DFT results

| formula | symmetry | system | functional | result |
|---|---|---|---|---|
| Mn4Fe2AlSi | P-4m2 | - | r²SCAN+rVV10 | volume 12.1 Å³/atom |
| RuSi4P4 | P1, #1 | - | r²SCAN+rVV10 | volume 16.7 Å³/atom |
| Mn11SiO24 | P2, #3 | compare: mixture | PBEsol | volume in PBEsol 8.79 Å³ per atom; formation energy in PBEsol -1.802 eV per atom; largest moment on an atom in PBEsol 2.23 μB |
| AcLiSiO4 | I-4, #82 | - | HSE06 | volume 13.2 Å³/atom |
| titanium manganese arsenide TiMnAs | Pnma, #62 | - | r2SCAN | magnetic moment 0.69 μB/atom |
| lanthanum magnesium phosphide LaMg5P4 | P-3m1, #164 | - | r2SCAN | formation energy -0.97 eV/atom |
| PbZrF6 (lead hexafluorozirconate) | Cmme, #67 | - | r²SCAN+rVV10 | energy to give off F2 8.04 eV per molecule; mass that the first step gives off as F2 9.2 % |
| barium yttrium bismuth oxide Ba2YBiO6 | R-3, #148 | - | PBE | formation energy -2.42 eV/atom |
| KLi2F3 | Cmc21 | - | r2SCAN | magnetic moment 0.00 μB/atom |
| sodium ruthenium tantalum oxide Na2RuTaO6 | P21/c, #14 | transition: Néel | r²SCAN fit to orders | Curie-Weiss temperature by the fit to orders -741 K; magnon bandwidth by the fit to orders 88 meV; magnon speed by the fit to orders 51.3 km/s |
| cesium cobalt oxide Cs3Co4O8 | P-4, #81 | - | r²SCAN+U | magnetic moment 0.07 μB/atom |
| francium aluminum chloride Fr3AlCl6 | R-3c, #167 | - | r2SCAN | electronic permittivity by r2SCAN 2.50 |